{"formula": "monoclinic lithium metahafnate", "sg": "C2/c", "xc": "DFT-PBE", "calculated E_g (direct) [eV]": 4.581}